- α-cristobalite SiO2(101) with 4.9 single silanols per nm², reaction Sn-O-H* + Ti(OMe)4 → Sn-O-Ti(OMe)3* + MeOH (next cycle's ligand exchange; following O-H* + SnCl4 → O-SnCl3* + HCl and then O-SnCl3* + H2O → O-SnCl2(OH)* + HCl and then O-SnCl2(OH)* + H2O → O-SnCl(OH)2* + HCl and then O-SnCl(OH)2* + H2O → O-Sn(OH)3* + HCl; the grafted Sn is bonded to one O and one OH of the surface), 1.63 nm² cell: rev-vdW-DF2//r2SCAN+rVV10 (remark: not checked against measurements; the starting surface has a lower form) adsorption energy E_ads of the reactant (negative = exothermic) -1.81 eV, E_rxn at the preferred site among those considered (non-interacting reactants to non-interacting products) -0.71 eV